(011̄2) surface of α-AlF₃ at its hexacoordinate site, reaction Al* + 3 F* + HI(g) → Al vacancy + AlF2I(g) + HF(g) at a top Al atom (originally bonded to 6 F), simulation cell with a 1.92 nm² cross-section parallel to the surface
functional: ωB97M-V//r2SCAN+rVV10
remark: r2SCAN+rVV10 missed its lab check on which materials etch
overall reaction energy per atom removed: 5.84 eV